Simulation summary

At the RPBE//rev-vdW-DF2 level, CH3N(CH2)CH2CH2N(CH3)CH3* → CH3N(CH3)CH2CH2NCH3* + CH2* on Al-terminated NiAl(100) (remark: the program warned about an electronic state) shows an activation barrier from the adsorbed reactant of 0.97 eV.
According to r2SCAN meta-GGA, the fluorine-nitrogen pair (F_C–N_C) in 4H-SiC (4H polytype, charge -1, C1 symmetry, atom: the defect's F, with 2 Si as neighbours) has an on-site force constant (stiffest axis, with all other atoms held) of 28.0 eV/Å², an on-site force constant (middle axis, with all other atoms held) of 10.8 eV/Å² and an on-site force constant (softest axis, with all other atoms held) of 4.55 eV/Å².
According to HSE06 on r²SCAN geometries, an extra W atom in fluorosilicate glass (SiOF) with 7% F (charge +2, Fermi level at mid-gap, mean over cells' lowest sites) (remark: not checked against measurements; the glass is a bond-switching model) has a solution energy (against a free W atom) of -1.12 eV.
According to PBEsol on r²SCAN geometries, Bi migration by the vacancy mechanism in VN (P-6m2) (on V's site, paired with a vacancy of V, rich limits set by the pure elements or spontaneous vacancies, ignoring other compounds) (remark: the same calculation in r2SCAN missed its lab check; a structure wasn't relaxed in its final electronic state; diffusion in real samples may be far faster) has an activation energy of diffusion with equilibrium vacancies (V-rich) of 6.86 eV and an activation energy of diffusion with equilibrium vacancies (N-rich) of 4.10 eV.
According to PBEsol + Landauer transport, substitutional Co on the Ru site of the Σ9(221)[1-10] symmetric tilt grain boundary in CsCl-type RuAl (solute coverage of 1.25 nm⁻²) (remark: the same calculation in r2SCAN missed its lab check on pure metals' clean boundaries; what a magnetic solute adds depends strongly on the functional; may not be converged) has a specific resistance of one spin channel alone (spin up) of 1.99 fΩ m² and a specific resistance of one spin channel alone (spin down) of 1.74 fΩ m².
According to r²SCAN on HSE06 geometries, the titanium-vacancy pair (Ti_Zr–v_O) in baddeleyite (ZrO2) (charge +1, spin 1/2, on the O site with 3 Zr at a mean 2.09 Å, about C1 symmetry, nucleus: O with 1 Ti at 2.09 Å and 3 Zr at 2.16 to 2.30 Å, 2.09 Å from the atom with the most spin) (remark: in a test radical the isotropic part was over 25% off the all-electron value) has an isotropic ¹⁷O hyperfine coupling a of 1.76 MHz and an axial ¹⁷O hyperfine coupling b (A∥ = a + 2b) of -1.42 MHz.
According to r²SCAN ΔSCF, the chlorine-molybdenum pair (Cl_S–Mo_W) in tungstenite (WS2) (P63/mmc, no. 194) (2H polytype, at the measured lattice, charge +1, atom: S with 2 W at 2.39 Å and 1 Mo at 2.40 Å, 2.4 Å from the defect) (remark: such values missed their lab check, which had only other elements) has a core-level S 2p binding-energy shift (relative to the perfect crystal) of 0.46 eV, an initial-state part of the S 2p shift (relative to the perfect crystal) of 0.51 eV and a final-state (screening) part of the S 2p shift (relative to the perfect crystal) of -0.05 eV.
At the r²SCAN-D4//rev-vdW-DF2 level, the sublimation In2(C5H9O2)2(C4H9)4(s) → In2(C5H9O2)2(C4H9)4(g) (C5H9O2 has SMILES [O-]CC1CCCO1, C4H9 has SMILES [CH2-]C(C)C) (molecular solid of P-1 symmetry, primitive cell containing 1 formula unit, packing assumed from the corresponding aluminum compound) (remark: the same calculation in rev-vdW-DF2 missed its lab check on differences between like compounds) shows a static sublimation energy (no vibrations) of 148.9 kJ/mol, a sublimation enthalpy at 298 K of 146.2 kJ/mol and a D4 dispersion part of the static sublimation energy of 102.7 kJ/mol.
According to ωB97M-V//ωB97X-D3(BJ), the reactant complex of the gas-phase oxidative addition CuCp + SiH2Cl2 → CuH(SiHCl2)Cp (spin-zero state) (remark: not checked against measurements) has an enthalpy at 298 K relative to the separated reactants of -72.9 kJ/mol.
According to RPBE//r²SCAN+rVV10, the reaction O-Zr(C5H5)(NMe2)2* + H2O → O-Zr(C5H5)(NMe2)(OH)* + HNMe2 (co-reactant's ligand exchange; following O-H* + ZrCp(NMe2)3 → O-Zr(C5H5)(NMe2)2* + HNMe2; the grafted Zr is bonded to one O and one OH of the surface) on non-crystalline HfO2 bearing 6.7 surface OH groups per nm² (1.19 nm² supercell) (remark: not checked against measurements; one patch of a glass that a learned potential made) has an adsorption energy before reaction (negative if bound) of -0.20 eV, a reaction energy (from the separated reactants to the separated products) of -0.80 eV, a reaction energy (from the separated reactants to the separated products, at the best site found) of -1.57 eV, a reaction energy (from the separated reactants to the adsorbed products, before desorption) of 0.19 eV and a desorption energy of the gaseous product of -0.99 eV.
According to PBEsol on r²SCAN geometries, silicon diffusion via vacancies in TiRu (Pm-3m, no. 221) (Ti-site substitutional–vacancy pair, vacancy also on the Ti site) (remark: not checked against measurements) has a solute-vacancy binding energy (positive if they attract) of -0.05 eV.
At the LC-ωPBE-D3(BJ)/SMD//B3LYP-D4 level, the Ge(SiH3)2(OH)-GeH3/OH⁻ etch reaction (SiGe cluster model, Ge-Ge bond breaking, aqueous) (3 added explicit waters, c(etchant) = 1 mol/L, along the associative path) (remark: this method missed its lab check; the change with temperature is unreliable; ωB97M-V's barriers for Ge and SiGe are far above those from measured etch rates) shows a log10 of the Eyring rate per bond in s⁻¹ (80 °C, 1 mol/L of etchant) of -2.5.